acetic acid (HAc) on a bare (100)-oriented TiC substrate, non-dissociative adsorption, θ = 0.82 nm⁻²
functional: vdW-DF2
d_min(O_ads-Ti_surf): 2.27 Å